Simulation summary

| Crystal | Space group | Method | Volume per atom [Å³/atom] |
|---|---|---|---|
| InGa2Al3As2P4 | No. 1 | DFT (PBEsol) | 22 |